Within rev-vdW-DF2, tetragonal MoSi7C8 [I-4m2] is found to have a near-Fermi-level density of states (DOS, window half-width ≈ 0.4 eV) of 0.227 states/eV per atom, a spin polarisation near the Fermi level of -3.27 % and a largest on-site spin moment of 1.114 μB.